Computed values

[DFT (PBEsol)] ordered Sn0.375Si0.125Ge0.5 (space group P-43m, No. 215): longitudinal speed of sound in a polycrystal = 4.486 km/s, transverse speed of sound in a polycrystal = 2.598 km/s, elastic Debye temperature = 287.8 K
[DFT-LDA] rock-salt NaCl (space group Fm-3m): longitudinal speed of sound in a polycrystal = 4.862 km/s, transverse speed of sound in a polycrystal = 2.760 km/s, elastic Debye temperature = 333.5 K; vs lab value: longitudinal speed of sound 4.5 km/s (halite, isotropic polycrystalline average), transverse speed of sound 2.605 km/s (rock salt, 297 K, Hill average from single-crystal constants, resonance), Debye temperature 320 K (from elastic constants)
[MACE-MPA-0 (machine-learned potential)] Sn2SiGe7 (space group Cm): longitudinal speed of sound in a polycrystal = 4.451 km/s, transverse speed of sound in a polycrystal = 2.388 km/s, elastic Debye temperature = 271.2 K
[PET-OMat-S+D3(BJ) (machine-learned potential)] ordered Si1.5Ge1.5N4 (space group C2, No. 5): longitudinal speed of sound in a polycrystal = 9.158 km/s, transverse speed of sound in a polycrystal = 5.202 km/s, elastic Debye temperature = 786.8 K
[DFT (PBE)] ordered Cd0.25Mg0.5Hg0.25S0.25Te0.75 (space group Pmm2, No. 25): longitudinal speed of sound in a polycrystal = 3.327 km/s, transverse speed of sound in a polycrystal = 1.658 km/s, elastic Debye temperature = 173.5 K
[PET-MAD-S 1.6 (machine-learned potential)] rock-salt hafnium(IV) carbide (space group Fm-3m, No. 225): longitudinal speed of sound in a polycrystal = 5.998 km/s, transverse speed of sound in a polycrystal = 3.735 km/s, elastic Debye temperature = 528.0 K; vs lab value: Debye temperature 549 K (NaCl type, calorimetric)
[PET-OMat-S (machine-learned potential)] ordered Al0.375In0.375Ga0.25P0.75As0.25 (space group P1, No. 1): longitudinal speed of sound in a polycrystal = 5.434 km/s, transverse speed of sound in a polycrystal = 3.079 km/s, elastic Debye temperature = 355.9 K
[DFT (PBEsol)] HfAl2Ru3 intermetallic (space group P-3m1, No. 164): longitudinal speed of sound in a polycrystal = 5.842 km/s, transverse speed of sound in a polycrystal = 3.142 km/s, elastic Debye temperature = 430.2 K
[DFT (PBE)] ordered Li2Se0.25S0.75 (space group Pm-3m, No. 221): longitudinal speed of sound in a polycrystal = 6.362 km/s, transverse speed of sound in a polycrystal = 3.953 km/s, elastic Debye temperature = 513.1 K
[MACE-MPA-0 (machine-learned potential)] ordered In0.75Al0.25Sb0.625As0.375 (space group C2, No. 5): longitudinal speed of sound in a polycrystal = 3.730 km/s, transverse speed of sound in a polycrystal = 1.944 km/s, elastic Debye temperature = 204.2 K
[PET-MAD-S 1.6+D3(BJ) (machine-learned potential)] AlGa2B3P6 (space group Cm, No. 8): longitudinal speed of sound in a polycrystal = 7.934 km/s, transverse speed of sound in a polycrystal = 4.833 km/s, elastic Debye temperature = 636.6 K
[SevenNet-0 (machine-learned potential)] In3Al2As2P3 (space group Cm): longitudinal speed of sound in a polycrystal = 4.779 km/s, transverse speed of sound in a polycrystal = 2.522 km/s, elastic Debye temperature = 287.2 K
[r2SCAN meta-GGA] B1 lithium chloride: longitudinal speed of sound in a polycrystal = 5.761 km/s, transverse speed of sound in a polycrystal = 3.453 km/s, elastic Debye temperature = 444.4 K; vs lab value: longitudinal speed of sound 5.256 km/s (rock salt, 295 K, Hill average of measured single-crystal constants, ultrasonic pulse), transverse speed of sound 3.052 km/s (rock salt, 295 K, Hill average of measured single-crystal constants, ultrasonic pulse), Debye temperature 422 K (calorimetric, low-temperature limit)
[MACE-MPA-0 (machine-learned potential)] Sr2ZrSnO6 (space group Fm-3m): longitudinal speed of sound in a polycrystal = 6.841 km/s, transverse speed of sound in a polycrystal = 3.910 km/s, elastic Debye temperature = 533.4 K
[DFT (PBE)] zinc-blende SiGe (space group F-43m): longitudinal speed of sound in a polycrystal = 6.265 km/s, transverse speed of sound in a polycrystal = 3.854 km/s, elastic Debye temperature = 451.1 K
[r2SCAN meta-GGA] antiperovskite Ca3PbO (space group Pm-3m, No. 221): longitudinal speed of sound in a polycrystal = 4.989 km/s, transverse speed of sound in a polycrystal = 3.156 km/s, elastic Debye temperature = 364.2 K
[PET-OMAD-S+D3(BJ) (machine-learned potential)] rock-salt scandium(III) nitride: longitudinal speed of sound in a polycrystal = 9.852 km/s, transverse speed of sound in a polycrystal = 6.232 km/s, elastic Debye temperature = 922.4 K; vs lab value: Debye temperature 721 K
[PET-MAD-S 1.6 (machine-learned potential)] AlGa5P3As3 (space group Cm, No. 8): longitudinal speed of sound in a polycrystal = 5.406 km/s, transverse speed of sound in a polycrystal = 3.144 km/s, elastic Debye temperature = 373.3 K
[PET-OMat-S+D3(BJ) (machine-learned potential)] ordered Ga0.375Al0.625Sb0.375As0.625 (space group Cm, No. 8): longitudinal speed of sound in a polycrystal = 4.912 km/s, transverse speed of sound in a polycrystal = 2.772 km/s, elastic Debye temperature = 313.6 K
[DFT (PBEsol)] rock-salt CaSe (space group Fm-3m): longitudinal speed of sound in a polycrystal = 5.044 km/s, transverse speed of sound in a polycrystal = 2.990 km/s, elastic Debye temperature = 336.3 K
[rigid-ion Morse (force field)] normal spinel dizinc stannate (space group Fd-3m, No. 227): longitudinal speed of sound in a polycrystal = 5.840 km/s, transverse speed of sound in a polycrystal = 2.758 km/s, elastic Debye temperature = 412.5 K
[PET-OMAD-S (machine-learned potential)] Y2ZnSe4 (space group Fd-3m): longitudinal speed of sound in a polycrystal = 4.118 km/s, transverse speed of sound in a polycrystal = 2.082 km/s, elastic Debye temperature = 234.3 K
[bond-order (force field)] zinc-blende CdTe (space group F-43m): longitudinal speed of sound in a polycrystal = 3.149 km/s, transverse speed of sound in a polycrystal = 1.642 km/s, elastic Debye temperature = 168.7 K; vs lab value: longitudinal speed of sound 3.4 km/s (zincblende, 300 K), transverse speed of sound 1.7 km/s (zincblende, 300 K), Debye temperature 158 K (sphalerite, best fit to thermal property data)
[DFT (PBEsol)] Al5PAs3Sb (space group Cm): longitudinal speed of sound in a polycrystal = 5.779 km/s, transverse speed of sound in a polycrystal = 3.237 km/s, elastic Debye temperature = 374.4 K
[DFT (PBEsol)] indium gallium aluminum nitride InGaAlN3 (space group P21, No. 4): longitudinal speed of sound in a polycrystal = 7.162 km/s, transverse speed of sound in a polycrystal = 3.966 km/s, elastic Debye temperature = 571.0 K
[DFT (PBE)] Si2SeS3 (space group C2): longitudinal speed of sound in a polycrystal = 4.204 km/s, transverse speed of sound in a polycrystal = 2.582 km/s, elastic Debye temperature = 293.2 K
[r2SCAN meta-GGA] chromium rhenium oxide CrReO4 (space group P-43m, No. 215): longitudinal speed of sound in a polycrystal = 4.243 km/s, transverse speed of sound in a polycrystal = 1.584 km/s, elastic Debye temperature = 222.3 K
[PBE+D3(BJ)] Cd4S3O (space group P-43m, No. 215): longitudinal speed of sound in a polycrystal = 4.008 km/s, transverse speed of sound in a polycrystal = 1.523 km/s, elastic Debye temperature = 181.3 K
[revPBE] diamond cubic elemental silicon (space group Fd-3m, No. 227): longitudinal speed of sound in a polycrystal = 8.673 km/s, transverse speed of sound in a polycrystal = 5.263 km/s, elastic Debye temperature = 630.9 K; vs lab value: longitudinal speed of sound 9.04 km/s, transverse speed of sound 5.33 km/s, Debye temperature 640 K
[PET-MAD-S 1.6 (machine-learned potential)] half-Heusler lithium zinc phosphide: longitudinal speed of sound in a polycrystal = 6.178 km/s, transverse speed of sound in a polycrystal = 3.881 km/s, elastic Debye temperature = 510.1 K
[DFT (PBEsol)] CoPdNi intermetallic (space group I4mm, No. 107): longitudinal speed of sound in a polycrystal = 5.785 km/s, transverse speed of sound in a polycrystal = 3.069 km/s, elastic Debye temperature = 447.3 K
[SevenNet-0 (machine-learned potential)] Al2InGa9N12 (space group Cm): longitudinal speed of sound in a polycrystal = 7.222 km/s, transverse speed of sound in a polycrystal = 3.957 km/s, elastic Debye temperature = 576.2 K